Calculated properties

Formula	Symmetry	Method	Volume per atom [Å^3/atom]
Ni6InBi	Pmm2	PET-OMat-S (machine-learned potential)	13.5